Calculated properties

r2SCAN+SOC gives substitutional silicon on the tellurium site in Bi2O2Te (I4/mmm) (sublattice concentration 1/5) (remark: doubtful: it includes the strain energy of another functional's geometry) a ΔE_sub of 2.12 eV. r2SCAN gives Ga substituting for Cd in Mg3CdO4 (Pmn21) (1 in 4) a ΔE_sub of -0.39 eV. PBEsol predicts that substitutional phosphorus on the nitrogen site in Hf3GaN2 (P6_3/mmc) (sublattice concentration 1/16) has a ΔE_sub of 3.00 eV. r2SCAN gives substitutional cobalt on the silicon site in ordered Si0.5Ge0.25Sn0.25 (Fmm2) (sublattice concentration 1/16) (remark: doubtful) a ΔE_sub of 1.30 eV. r2SCAN+SOC gives Rb substituting for K in KGeTe3 (P-1) (1 in 6) (remark: doubtful: it includes the strain energy of another functional's geometry) a ΔE_sub of -0.10 eV. PBEsol gives Ge substituting for Si in Hf6NiSi2 (P-62m) (1 in 6) a ΔE_sub of 0.09 eV. SevenNet-0 (machine-learned potential) gives substitutional manganese on the cobalt site (12-fold site) in GdCo9Si2 (I4_1/amd) (sublattice concentration 1/18) a ΔE_sub of 0.00 eV. HSE06 predicts that substitutional boron on the carbon site in Ti4ZnGeC2 (P-6m2) (sublattice concentration 1/8) has a ΔE_sub of 1.37 eV. SG4 gives substitutional silver on the palladium site in BaPdRhGe2 (I-4m2) (sublattice concentration 1/5) (remark: doubtful: it includes the strain energy of another functional's geometry) a ΔE_sub of 1.35 eV. MACE-MPA-0 (machine-learned potential) gives Ge substituting for C in Cr2GaC MAX phase (P63/mmc) (1 in 8) a ΔE_sub of 3.65 eV. r2SCAN predicts that substitutional zirconium on the hafnium site in Ca3Hf2TaN6 (C2/m) (sublattice concentration 1/6) (remark: doubtful) has a ΔE_sub of 0.17 eV. HSE06 gives substitutional manganese on the magnesium site in MgCu2 (P6_3/mmc) (sublattice concentration 1/12) a ΔE_sub of 0.31 eV. SevenNet-l3i5 (machine-learned potential) predicts that substitutional fluorine on the oxygen site (site 4 of 4) in HfSn3O8 (P2) (sublattice concentration 1/16) has a ΔE_sub of -0.11 eV. SG4 predicts that substitutional sulfur on the tellurium site in Cu3NbSe3Te (R3m) (sublattice concentration 1/4) has a ΔE_sub of -0.67 eV. BEEF-vdW predicts that substitutional tin on the niobium site (site 1 of 2) in CoNb3S6 (P6_322) (sublattice concentration 1/12) (remark: doubtful: it includes the strain energy of another functional's geometry) has a ΔE_sub of 4.73 eV. HSE06 predicts that substitutional lead on the palladium site (13-fold site) in Pd6Sn2Te (P-62m) (sublattice concentration 1/18) (remark: doubtful: it includes the strain energy of another functional's geometry) has a ΔE_sub of 2.13 eV. r2SCAN+SOC predicts that Tl substituting for Al (12-fold site) in ScMn4Al8 (C2/m) (1 in 16) has a ΔE_sub of 2.31 eV. HSE06+D3(BJ) predicts that substitutional aluminum on the zirconium site in ordered Zr0.5Ti0.5Se2 (P2/m) (sublattice concentration 1/4) (remark: doubtful: it includes the strain energy of another functional's geometry) has a ΔE_sub of 2.80 eV. r2SCAN gives substitutional phosphorus on the oxygen site (site 3 of 4) in Ba2WO5 (Pnma) (sublattice concentration 1/20) a ΔE_sub of 6.67 eV. MACE-MPA-0 (machine-learned potential) gives substitutional magnesium on the calcium site in RbCaH2F (P4/mmm) (sublattice concentration 1/6) a ΔE_sub of 1.03 eV. rVV10 gives substitutional phosphorus on the sulfur site (site 1 of 3) in NbW3S3Se5 (P3m1) (sublattice concentration 1/9) a ΔE_sub of 1.66 eV. PBEsol gives substitutional gold on the zinc site in Mg3Cu2Zn2P4 (P-3m1) (sublattice concentration 1/8) a ΔE_sub of 0.31 eV. LDA gives substitutional bismuth on the silicon site in HfWSi (Pnma) (sublattice concentration 1/8) (remark: doubtful: it includes the strain energy of another functional's geometry) a ΔE_sub of 4.03 eV. PBEsol gives substitutional antimony on the selenium site (next to 1 Hg and 3 Mg) in ordered Mg0.5Hg0.5Se (Pmn2_1) (sublattice concentration 1/16) a ΔE_sub of 2.74 eV.